Simulation summary

## Bi4Sb4Se6TeS5 in Pm
PBEsol+D3 results
computed electronic band gap: 0.31 eV

## CuYOS in R3m, (11-20) slab, slab thickness = 11.4 Å
WC results
E_vac − E_CBM: 2.47 eV